First-principles data

Si₂GeC in Pm | r²SCAN (remark: doubtful: it includes the strain energy of another functional's geometry) | formation energy referenced to the Pm phases of SiGe and SiC 33.96 meV per atom